Formula  System  Theory  Remark  Result
3-atom nickel nucleus on the clean TiN(100) surface  lowest heaped or upright form  r2SCAN+rVV10  -  shortest Ni-Ni distance within the cluster 2.23 Å; shortest distance to a surface N atom 1.80 Å; net Bader charge on the cluster -0.40 e; net Hirshfeld spin moment on the cluster 1.1 μB; adhesion energy against the free cluster frozen in this shape (positive if bound) 5.29 eV
Ni3 cluster adsorbed on clean alpha-Al2O3(0001)  lowest heaped or upright form  r2SCAN+rVV10  the heaped form may be barely stable, or a saddle  shortest Ni-Ni distance within the cluster 2.19 Å; shortest distance to a surface O atom 1.95 Å; net Bader charge on the cluster 0.00 e; net Hirshfeld spin moment on the cluster 2.3 μB; adhesion energy against the free cluster frozen in this shape (positive if bound) 3.37 eV
Ni_4 cluster adsorbed on Cu(100)  lowest flat-lying form  r2SCAN+rVV10  -  shortest Ni-Ni distance within the cluster 2.33 Å; shortest distance to a surface Cu atom 2.40 Å; net Bader charge on the cluster -0.07 e; net Hirshfeld spin moment on the cluster 3.6 μB; adhesion energy against the free cluster frozen in this shape (positive if bound) 9.11 eV
a 6-atom Ni cluster on Ru(0001)  lowest heaped or upright form  r2SCAN+rVV10  -  shortest Ni-Ni distance within the cluster 2.25 Å; shortest distance to a surface Ru atom 2.39 Å; net Bader charge on the cluster 0.18 e; net Hirshfeld spin moment on the cluster 4.9 μB; adhesion energy against the free cluster frozen in this shape (positive if bound) 12.71 eV
Ni cluster of 2 atoms on θ-TaN(0001) with the next N layer fully replaced by NH  lowest heaped or upright form  DFT-PBEsol  an idealized termination  shortest Ni-Ni distance within the cluster 2.12 Å; shortest distance to a surface N atom 1.98 Å; net Bader charge on the cluster 0.21 e; net Hirshfeld spin moment on the cluster 2.3 μB; adhesion energy against the free cluster frozen in this shape (positive if bound) 2.45 eV
a 2-atom Ni cluster on bare NiAl(110)  lowest flat-lying form  r2SCAN+rVV10  -  shortest Ni-Ni distance within the cluster 2.34 Å; shortest distance to a surface Al atom 2.27 Å; net Bader charge on the cluster -1.22 e; net Hirshfeld spin moment on the cluster 1.4 μB; adhesion energy against the free cluster frozen in this shape (positive if bound) 5.61 eV
Ni3/H-Si(111), with one H on every top Si atom  lowest form found, including any reaction with the surface  r2SCAN+rVV10  it reacts with the surface, and a lower structure may well be missing  shortest Ni-Ni distance within the cluster 2.50 Å; shortest distance to a surface H atom 1.54 Å; net Hirshfeld spin moment on the cluster 0.0 μB; adhesion energy against the free cluster frozen in this shape (positive if bound) 8.69 eV
2-atom nickel nucleus on the graphene surface  lowest heaped or upright form  r2SCAN+rVV10  -  shortest Ni-Ni distance within the cluster 2.13 Å; shortest distance to a surface C atom 2.19 Å; net Bader charge on the cluster 0.23 e; net Hirshfeld spin moment on the cluster 2.0 μB; adhesion energy against the free cluster frozen in this shape (positive if bound) 1.61 eV
supported cluster of 6 nickel atoms on bare β-Mo2N(001)  lowest flat-lying form  DFT-PBEsol  -  shortest Ni-Ni distance within the cluster 2.44 Å; shortest distance to a surface N atom 1.79 Å; net Bader charge on the cluster -0.90 e; net Hirshfeld spin moment on the cluster 0.0 μB; adhesion energy against the free cluster frozen in this shape (positive if bound) 16.75 eV
Ni_4 cluster on monolayer WS2  lowest flat-lying form  r2SCAN+rVV10  -  shortest Ni-Ni distance within the cluster 2.98 Å; shortest distance to a surface S atom 2.05 Å; net Bader charge on the cluster 1.28 e; net Hirshfeld spin moment on the cluster 0.0 μB; adhesion energy against the free cluster frozen in this shape (positive if bound) 8.61 eV